First-principles data

crystal, symmetry, case, functional, E_strain [meV/atom], "average in-plane normal stress (+ tensile, − compressive) [GPa]"
RuPtInSb, Cm, +1.2% biaxial strain in the (001) plane, SevenNet-l3i5 (machine-learned potential), 2.341, 1.601